First-principles data

[r2SCAN+rVV10] H-covered In₀.₅Ga₀.₅P(001), 2×2 reconstructed, reaction Al(CH3)3(g) + H* → Al(CH3)2* + CH4(g) (exchange with a surface group; the molecule's C atom bonds to the surface group's H atom, and the rest of the molecule stays on the surface) at a surface P atom, dimers with one H each, 1.28 nm² simulation cell (remark: one random arrangement of the alloy): d(C–H) at the TS (bond formed) = 1.50 Å, TS bond length of the Al–C bond that is cleaved = 2.11 Å, TS bond length of the P–H bond that is cleaved = 1.67 Å, lower bound on ν_imag at the transition state = 1006 cm^-1
[r2SCAN+rVV10] clean (0001) surface of ruthenium, reaction Mo(NtBu)2(NMe2)2 → C12H29MoN4* + H* (by C-H scission; Mo(NtBu)2(NMe2)2 = bis(tert-butylimido)bis(dimethylamido)molybdenum), A = 1.57 nm² per cell: d_TS(C–H) of the bond cleaved in the reaction = 1.53 Å, lower bound on ν_imag of the transition state = 994 cm^-1
[r2SCAN+rVV10] otherwise hydrogen-covered silicon (001)-(2×1) surface with SB steps in the nonrebonded configuration, reaction CH3* + H* → CH4(g) (recombinative desorption) at two neighbouring atoms of a step's edge (Ge-CH3 and Ge-H), A = 4.73 nm² per surface cell: d(C–H) at the TS (bond formed) = 1.40 Å, TS bond length of the Ge–C bond that is cleaved = 2.24 Å, TS bond length of the Ge–H bond that is cleaved = 1.90 Å, lower bound on ν_imag at the transition state = 1261 cm^-1
[r2SCAN+rVV10] clean (110) surface of tungsten, reaction SiMe3(NEt2) → C7H18NSi* + H* (by C-H scission; SiMe3(NEt2) = (diethylamino)trimethylsilane), A = 1.13 nm² per cell: d_TS(C–H) of the bond cleaved in the reaction = 1.37 Å, lower bound on ν_imag of the transition state = 895 cm^-1, ZPE correction to E_TS (reference: separated reactants) = -0.16 eV